First-principles data

Q: What does r²SCAN give for an O atom (bonded to 1 Ga and 2 Zn at 1.86 to 1.98 Å) in InGaZnO₄ (amorphous, quench rate = 3 K/ps) (pristine structure from quench run 7) (remark: such values missed their lab check; a learned potential made the glass)?
A: The quadrupole coupling C_Q of ¹⁷O is 4.49 MHz and the field-gradient asymmetry η is 0.54.